1. O_i defect in amorphous In-Ga-Zn oxide, cation ratio In:Ga:Zn = 10:1:1, at a site where it rests at charge 0 as a peroxide ion, with O bonded to In at 2.13 Å, In at 2.20 Å, and O bonded to In at 2.14 Å, In at 2.29 Å, In at 2.47 Å, Fermi level at the conduction band minimum, against ½O2: DD-PBE0 (remark: a learned potential made the glass; not checked against measurements, and a related check on crystals missed; one site in one model) energy of formation for charge state 0 1.08 eV, energy of formation for charge state -2 -1.04 eV